Computed values

ZnSnS (P2_1/m) was studied in PBEsol, where its elastic Debye temperature equals 212.9 K.
Within HSE06, Zr2NbMn2 (Immm) is found to have an elastic Debye temperature of 323.4 K.
BaLaFeSnO6 (Pc) was studied in HSE06 (remark: not the ground state), where its elastic Debye temperature equals 476.1 K.
MoNi3 (Pmmm) was studied in PET-OMat-S (machine-learned potential), where its elastic Debye temperature equals 458.9 K.
o-trizirconium tetranitride was studied in r2SCAN, where its elastic Debye temperature equals 563.0 K.
Within r2SCAN, Y2C (R-3m) is found to have an elastic Debye temperature of 302.1 K.
Within N12, potassium hydrogen fluoride (R-3m) is found to have an elastic Debye temperature of 235.9 K.
Within PBEsol, BaIn (P-1) is found to have an elastic Debye temperature of 119.9 K.
Lu6Se5 (C2/m) was studied in r2SCAN, where its elastic Debye temperature equals 235.7 K.
HfHgGa2 (P4/mmm) was studied in r2SCAN, where its elastic Debye temperature equals 235.3 K.
Within HSE06, GaCu2Ag (P4/mmm) (on the lattice of AuCu2Ag) is found to have an elastic Debye temperature of 226.4 K.
Mo2IrAg2Pt3 (Pmm2) was studied in r2SCAN, where its elastic Debye temperature equals 289.0 K.